{"formula": "ZnSe (dopant: Li, doping density: 10^15.9/cm³, growth: 500 °C at anion share 1)", "xc": "r²SCAN", "remark": "an upper limit", "base-10 logarithm of the compensating charge per cubic centimeter": 12}